DFT results

crystal  method  remark  barrier to adatom hopping along the ascending step edge, on the lower terrace side [eV]
one adsorbed Al atom at an A-type step (square microfacet) of Al(111) with an alternating Al–Mn step edge  r2SCAN+rVV10  this method missed its lab check on barriers; the search for paths was incomplete; the adatom is partly embedded, or the surface buckles under it; the added element's arrangement is assumed  0.517